Computed values

Task: estimate the r²SCAN result for BiAs (R3m).
Answer: net moment 0.00 μB/atom

Q: What does r²SCAN give for GdGaAl (P-6m2)?
A: The net moment is 0.00 μB/atom.

Task: estimate the r²SCAN result for YZrRu2 (P4/mmm).
Answer: net moment 0.00 μB/atom

Q: What does r²SCAN give for Sc2NbNi9 (P6_3/mmc)?
A: The net moment is 0.00 μB/atom.

Q: What does r²SCAN give for Cu2InAlS4 (I-42m)?
A: The net moment is 0.00 μB/atom.

Task: estimate the r²SCAN result for Mg2Ga5 (I4/mmm).
Answer: net moment 0.00 μB/atom

Task: estimate the r2SCAN+rVV10 result for Li2Tl2GeTe4 (Fmm2).
Answer: net moment 0.00 μB/atom

Q: What does r²SCAN give for TcMn4Ge3 (P-31m)?
A: The net moment is 1.75 μB/atom.

Task: estimate the HSE06 result for HfSi53 (F-43m).
Answer: net moment 0.00 μB/atom

Task: estimate the r²SCAN result for ordered In0.25Ga0.75N (Cm).
Answer: net moment 0.00 μB/atom

Task: estimate the r2SCAN+rVV10 result for GdMgIn (P-62m) (remark: the magnetic order is undecided).
Answer: net moment 0.00 μB/atom

Task: estimate the r2SCAN+rVV10 result for Ti2VIn (P4/mmm).
Answer: net moment 0.00 μB/atom

Q: What does r2SCAN+rVV10 give for A15 Nb3Al?
A: The net moment is 0.00 μB/atom.

Q: What does r²SCAN give for α-ThSi2?
A: The net moment is 0.00 μB/atom.

Task: estimate the r²SCAN result for CuAu-ordered InGaSb2 (P-4m2).
Answer: net moment 0.00 μB/atom

Task: estimate the r2SCAN+D4 result for Al8C32AsN15H32Br24 (P1).
Answer: net moment 0.00 μB/atom

Q: What does HSE06 give for Ag3VO4 (C2/c)?
A: The net moment is 0.00 μB/atom.

Q: What does r²SCAN give for Rb2EuF5 (Pnma) (remark: the magnetic order is undecided)?
A: The net moment is 0.00 μB/atom.

Q: What does r²SCAN give for Li4Fe3Cr3Sb2O16 (Cm) (remark: the magnetic order is undecided)?
A: The net moment is 0.00 μB/atom.

Q: What does r2SCAN+rVV10 give for Sc2ZrN (Immm)?
A: The net moment is 0.00 μB/atom.

Q: What does r²SCAN give for Nb3Cr8Al (R3m)?
A: The net moment is 0.00 μB/atom.

Task: estimate the r2SCAN+rVV10 result for Hg8Cd3OsTe8S4 (Cm).
Answer: net moment 0.00 μB/atom

Task: estimate the rev-vdW-DF2 result for beta-In2Se3.
Answer: net moment 0.00 μB/atom

Q: What does r2SCAN+rVV10 give for cubic Cs2NaLaBr6?
A: The net moment is 0.00 μB/atom.

Task: estimate the r²SCAN result for NZP-type CsZr2(PO4)3.
Answer: net moment 0.00 μB/atom

Task: estimate the r²SCAN result for MgSc2Si2O8 (P2_1/c).
Answer: net moment 0.00 μB/atom

Task: estimate the HSE06 result for Ga2AlAsTe3 (Cc).
Answer: net moment 0.00 μB/atom

Task: estimate the r²SCAN result for Gd3Al (Pm-3m).
Answer: net moment 5.80 μB/atom

Q: What does HSE06+D3 give for K4HgAs2 (R-3m)?
A: The net moment is 0.00 μB/atom.

Task: estimate the r²SCAN result for Sr2ZnS3 (Pnma).
Answer: net moment 0.00 μB/atom

Q: What does r2SCAN+rVV10 give for Bi7PtSb24Se48 (P1)?
A: The net moment is 0.00 μB/atom.

Task: estimate the r2SCAN+rVV10 result for Cd4Se3S (Pmn21).
Answer: net moment 0.00 μB/atom